Calculated properties

stibioclaudetite (SbAsO<sub>3</sub>) [P2<sub>1</sub>/c], As<sub>i</sub>, at the allowed chemical potentials that minimize its formation energy by r²SCAN+rVV10 with HSE06 band edges (remark: further charges may be stable) → energy of formation for net charge +3 with the electron chemical potential at the VBM -2.34 eV, energy of formation for net charge +2 with the electron chemical potential at the VBM -0.20 eV, energy of formation for net charge +1 with the electron chemical potential at the VBM 1.25 eV, energy of formation for net charge 0 with the electron chemical potential at the VBM 3.17 eV, energy of formation for net charge -1 with the electron chemical potential at the VBM 6.02 eV